First-principles data

With hybrid DFT (HSE06), we obtain for tetragonal LiAg₂TaSe₄ [I4̄, No. 82] (remark: doubtful) an electron effective mass of 0.75 mₑ.